Simulation summary

YAl (space group Cmcm), randomly distributed Al vacancies, defect-to-lattice-site ratio 6.2:100, corresponding to 12% of the aluminum positions / DFT (PBEsol) (remark: even the perfect host changes shape in PBEsol, so it may not keep this structure; many defects may have changed form on relaxing; a cell changed shape, which a film might not allow; not fully relaxed) / shortest Al–Al distance 2.55 Å / shortest Al–Y distance 2.91 Å / shortest Y–Y distance 3.34 Å
trinickel aluminide (space group Pm-3m), randomly distributed Al vacancies, defect concentration 23% on the Al sublattice, 5.8 per 100 sites overall, FM starting configuration / DFT (PBEsol) / shortest Al–Al distance 3.37 Å / shortest Al–Ni distance 2.41 Å / shortest Ni–Ni distance 2.33 Å
nickel monoaluminide (space group Pm-3m), Zn randomly substituted for Al, defect-to-lattice-site ratio 25.0:100, corresponding to 50% of the aluminum positions / DFT (PBEsol) / shortest Al–Al distance 2.84 Å / shortest Al–Zn distance 2.83 Å / shortest Al–Ni distance 2.44 Å / shortest Zn–Zn distance 2.82 Å / shortest Zn–Ni distance 2.46 Å / shortest Ni–Ni distance 2.76 Å
Nb3Al (space group Pm-3n), randomly placed Nb vacancies, 6.2 per 100 lattice sites, or 8% of the Nb sites / DFT (PBEsol) / shortest Al–Al distance 4.23 Å / shortest Al–Nb distance 2.72 Å / shortest Nb–Nb distance 2.50 Å